Computed values

compound; symmetry; system; functional; remark; result
bare W(110) surface versus an amorphous Si₃N₄ surface with 4.3 NH₂ per nm² and 4.3 NH per nm²; -; "initial uptake of (cyclopentadienyl)trimethoxohafnium after the inhibitor acetic acid (100 Pa; a layer with a one-molecule gap in each cell wherever it stays), under 10 Pa of precursor"; transition-state theory on optB88-vdW//r2SCAN+rVV10 (no better than guessing on published processes); "r2SCAN+rVV10 missed its lab check on sticking probabilities; first steps on ideal surfaces, not a film's selectivity; one patch of a glass that a learned potential made; the slab has a lower form; this approach missed its lab check on selectivity; uptake on Si3N4 may be too low; uptake on W(110) may be too low"; "log10 of the uptake rate on W(110) over that on Si3N4 (150 °C) -17.0; log10 of the uptake rate on W(110) over that on Si3N4 (250 °C) -13.9; log10 of the uptake rate on W(110) over that on Si3N4 (350 °C) -11.8"
hcp ruthenium; P6₃/mmc, #194; Al–vacancy pair moving on the Ru sublattice, path: the lowest for long-range travel; RPBE; "a rival form or path lies close; the same calculation in PBEsol missed its lab check"; "lowest principal value of the saddle's elastic dipole less the ground state's orientation average (positive if it expands the crystal) -1.3 eV; middle principal value of the saddle's elastic dipole less the ground state's orientation average (positive if it expands the crystal) 0.0 eV; highest principal value of the saddle's elastic dipole less the ground state's orientation average (positive if it expands the crystal) 11.0 eV"
a-InGaO (In:Ga = 3:1); -; O atom (bonded to 2 In and 1 Ga at 1.84 to 2.11 Å), quenched sample no. 4, free of defects; LAK on r2SCAN geometries; "such values missed their lab check; a learned potential made the glass"; quadrupole coupling C_Q of ¹⁷O 4.17 MHz
solid B3N3H12 (SMILES [BH2-]1[NH2+][BH2-][NH2+][BH2-][NH2+]1); -; molecular crystal, space group Pbcm, 4 formula units per primitive cell; r2SCAN+rVV10//rev-vdW-DF2; "the same calculation in rev-vdW-DF2 missed its lab check on differences between like compounds; melting and decomposition are ignored"; "log10 of the vapor pressure in Pa (25 °C) -5.9; log10 of the vapor pressure in Pa (175 °C) 1.0; log10 of the vapor pressure in Pa (225 °C) 2.4; log10 of the vapor pressure in Pa (275 °C) 3.5; sublimation temperature at a vapor pressure of 1 Torr 489 K"